{"formula": "Sc4Ru3Co", "sg": "No. 139", "case": "neutral scandium vacancy, 32-atom cell, chemical potentials of the pure elements", "xc": "MACE-MPA-0 (machine-learned potential)", "defect formation energy [eV]": 4.44}